Simulation summary

compound & symmetry & system & method & result \\
\hline
hexagonal close-packed aluminum & - & - & GGA-PBEsol & electronic density of states near the Fermi level (within about 0.4 eV) 0.424 states/eV per atom \\
Fe$_{6}$Ge$_{2}$P & P$\bar{6}$2m & (10$\bar{1}$0) surface plane, film thickness 10.9 Å & r²SCAN & surface energy 1.54 J/m^2 \\